First-principles data

Formula	Space group	Case	Method	Remark	Result
Ru-Al compound RuAl	Pm-3m	Cu_Ru + C_i defect complex, CsCl-type, supercell with 108 lattice sites	RPBE on rescaled r2SCAN geometries	not checked against measurements	maximum binding energy among the configurations examined (attraction positive) -0.069 eV
NiSi	Pnma	C-N pair (C off-centre on a vacant Ni site and N off-centre on a vacant Ni site), MnP type structure, 96-site supercell, 2.58 Å apart, on lattice sites 2.65 Å apart, sharing no host neighbours, C beside 3 Si and 1 Ni, N beside 3 Si	RPBE on rescaled r2SCAN geometries	not checked against measurements; may include binding to the vacancies beside the guests; the interaction reaches far, so further shells and periodic images may matter	Eb (positive if bound) 1.094 eV
Mo	Im-3m	Cl_Mo + H_i defect complex, supercell, N_sites = 108	PBEsol on rescaled r2SCAN geometries	not checked against measurements	maximum binding energy among the configurations examined (attraction positive) 0.576 eV
Cu	Fm-3m	substitutional Ag-S pair (both on Cu sites), 108-site supercell, pair separation 4.38 Å, lattice-site separation 4.37 Å, 2 common host neighbors	r2SCAN	this method missed its lab check on indium's pairs in Cu and Ag	Eb (positive if bound) 0.001 eV
Al	Fm-3m	defect pair of interstitial oxygen and off-center fluorine substituting for aluminum, 108-site supercell, F–O distance 2.67 Å, no shared host neighbors, F coordinated by 3 Al and O by 3 Al	RPBE on rescaled r2SCAN geometries	not checked against measurements; may include binding to the vacancy beside F; the interaction reaches far, so further shells and periodic images may matter	Eb (positive if bound) 0.251 eV
Ru	P63/mmc	Ti_Ru + N_i defect complex, supercell of 96 sites, pair distance 4.29 Å, 1 shared host neighbour, N with 6 neighbouring Ru	RPBE on rescaled r2SCAN geometries	not checked against measurements; may not be converged with the k-mesh	Eb (positive if bound) -0.016 eV
Rh	Fm-3m	interstitial N-N pair, 108-site supercell, pair separation 4.01 Å, 1 common host neighbor, each N coordinated by 6 Rh	RPBE on rescaled r2SCAN geometries	not checked against measurements	Eb (positive if bound) -0.190 eV
CuAl2	I4/mcm	Ru-N pair (Ru on Cu's site and interstitial N), θ phase structure, 96-site supercell, 3.22 Å apart, sharing 2 host neighbours, N beside 4 Al	r2SCAN	not checked against measurements	Eb (positive if bound) -0.133 eV